crystal; space group; method; remark; energy of mixing from BaSiSe3 and BaPbSe3 in the C2/m structure [meV/atom]
monoclinic Ba₂PbSiSe₆; No. 5; AM05; doubtful: the cell and its end members may not have kept one structure; 48.15